Calculated properties

AlBiF6 in R-3, Hf-on-Bi substitution, 1-in-4 replacement by r2SCAN → net spin magnetic moment per cell 1 μB, largest atomic spin magnetic moment 0.074 μB
2H-NiBaO3, Lu-on-Ba substitution, 1-in-6 replacement by PBEsol+U → net spin magnetic moment per cell 1 μB, largest atomic spin magnetic moment 0.868 μB
Sr2BaO in Fd-3m, K-on-Sr substitution, 1-in-16 replacement by PBEsol (remark: doubtful) → net spin magnetic moment per cell 0.442 μB, largest atomic spin magnetic moment 0.028 μB
Zn4HgCd3S8 in Pm, Au-on-Zn substitution (site 1 of 4), 1-in-8 replacement by r²SCAN+rVV10 (remark: doubtful) → net spin magnetic moment per cell 0.333 μB, largest atomic spin magnetic moment 0.077 μB
In4ClI3 in Cmmm, Pd substituting for In (next to 1 Cl and 5 I), 1 in 16 by DD-r²SCANH → net spin magnetic moment per cell 1 μB, largest atomic spin magnetic moment 0.671 μB
Ga6In2N7As in P3m1, neutral In vacancy defect (site 1 of 2), calculated in a cell of 48 atoms by LDA (remark: doubtful: the moment doesn't fit the electron count, so bands are partly filled on this k-mesh) → net spin magnetic moment per cell 1.825 μB, largest atomic spin magnetic moment 0.508 μB
chalcopyrite AlAgTe2, Y-on-Ag substitution, 1-in-10 replacement by LDA (remark: doubtful: the moment doesn't fit the electron count, so bands are partly filled on this k-mesh) → net spin magnetic moment per cell 1.304 μB, largest atomic spin magnetic moment 0.404 μB
wurtzite GaP in P63mc, V substituting for Ga, 1 in 18 by r²SCAN+D3(BJ) → net spin magnetic moment per cell 2 μB, largest atomic spin magnetic moment 1.761 μB
Mg2SiTe4 in I-42m, Sb-on-Te substitution, 1-in-20 replacement by WC → net spin magnetic moment per cell 1 μB, largest atomic spin magnetic moment 0.685 μB
AlGaP2 in C2, neutral P antisite on the Ga site (site 1 of 4), calculated in a cell of 32 atoms by HSE06 (remark: doubtful) → net spin magnetic moment per cell 0.000 μB
Y2CBr2 in R-3m, As-on-C substitution, 1-in-7 replacement by r²SCAN+D3(BJ) (remark: doubtful) → net spin magnetic moment per cell 0.316 μB, largest atomic spin magnetic moment 0.011 μB
rock-salt SrO, Br-on-O substitution, 1-in-16 replacement by HSE06 (remark: doubtful) → net spin magnetic moment per cell 0.000 μB, largest atomic spin magnetic moment 0.000 μB